Ag1 Ru2 (P6_3/mmc) / MACE-MPA-0 (machine-learned potential) / formation energy from the elements: 0.30 eV atom⁻¹
Ge3 La1 Ru1 (I4mm) / r2SCAN meta-GGA / formation energy from the elements: -0.66 eV atom⁻¹
Ca2 O4 Ti1 (Pbam) / DFT (PBEsol) / formation energy from the elements: -3.16 eV atom⁻¹
Co1 Ni2 Zn3 Zr3 (P-62m) / r2SCAN meta-GGA / formation energy from the elements: -0.37 eV atom⁻¹